First-principles data

Task: estimate the r²SCAN result for PuTiO5 in No. 12.
Answer: energy above hull 94 meV/atom, cohesive energy 6.03 eV/atom, density 6.86 g/cm³ and formation energy with spin-orbit coupling -2.927 eV/atom